First-principles data

crystal, space group, theory, result, measured
orthorhombic HfWO4, "Cmmm, #65", r²SCAN+U, θ_CW -101 K, -
tetragonal Rh2MnAl, "P4/mmm, #123", DFT (r2SCAN), occupation n_4d per Rh atom 8.5; band center ε_4d − E_F of occupied Rh states -2.78 eV; occupation n_3d per Mn atom 5.4; band center ε_3d − E_F of occupied Mn states -2.88 eV; occupation n_3p per Al atom 2.1; band center ε_3p − E_F of occupied Al states -4.08 eV, -
CoSb2O6, P321, r²SCAN+U, ⟨q_Bader⟩(Co) 1.44 e; ⟨q_Bader⟩(Sb) 3.10 e; ⟨q_Bader⟩(O) -1.27 e, -
monoclinic SrAlCr2O8, "Cm, #8", r²SCAN+U, DOS at the Fermi level 0.42 per eV per atom, -
tetragonal Ca4AsPO, "I4mm, #107", r²SCAN shifted to the HSE06 gap, "calculated energy difference ΔE (absorption onset minus band gap) 0.22 eV; E_onset (direct absorption, α = 10/μm) 3.02 eV; α_dir(589 nm) 0.00 per μm; η_max of an ideal 0.5 μm thick solar cell (direct transitions only) 15.1 %", -
Ti3Nb2Mo, P21/m, DFT (r2SCAN), volume 17.0 Å³/atom, -
tetragonal YMg6Zn2, "P4/mmm, #123", DFT (r2SCAN), volume-normalized absorption cross section of a small nanosphere in water (400–700 nm) 9.2 μm²/μm³; volume-normalized absorption cross section of a small nanosphere in water (700–1350 nm) 3.3 μm²/μm³, -
monoclinic Rb5Hg2F12, "C2/m, #12", DFT (r2SCAN), total DOS at the Fermi energy calculated with SOC 0.22 per eV per atom, -
orthorhombic RbTb2Ag3Te5, "Cmcm, #63", r²SCAN+rVV10, conduction-band effective mass 0.51 m_0, -
cubic YAu3, "Fm-3m, #225", DFT (r2SCAN), wavelength of the reflectance dip 410 nm; reflectance at the dip minimum 16 %, -
triclinic C14H16N4O3, "P-1, #2", r²SCAN+rVV10, volume 8.4 Å³/atom, -
rhombohedral Hf3Zr3Al2, "R32, #155", DFT (r2SCAN), absolute value of the nuclear quadrupole coupling constant of zirconium 54.6 MHz; max. NQR freq. (Zr) 16.4 MHz; electric field gradient V_zz at Al -0.02 ×10²¹ V/m², -
monoclinic Sr2Ca3Ag2, "C2/m, #12", DFT (r2SCAN), volume-normalized absorption cross section of a small nanosphere in water (400–700 nm) 70 μm²/μm³; volume-normalized absorption cross section of a small nanosphere in water (700–1350 nm) 5.7 μm²/μm³, -
L12-ordered CuAu3, -, DFT (r2SCAN), ΔH_f -0.02 eV/atom, CuAu3 (phase not stated): formation enthalpy -16.1 kJ/mol (298 K)
tetragonal BiCuTeO6, "P42nm, #102", r²SCAN+U, electric field gradient V_zz at Bi 15.1 ×10²¹ V/m²; electric field gradient asymmetry η at the bismuth nucleus 0.81; absolute value of the nuclear quadrupole coupling constant of bismuth 154 MHz; max. NQR freq. (Bi) 24.2 MHz; electric field gradient V_zz at Cu 27.2 ×10²¹ V/m²; electric field gradient asymmetry η at the copper nucleus 0.13, -
orthorhombic Ta4Nb3W, "Pmna, #53", DFT (r2SCAN), volume 17.7 Å³/atom, -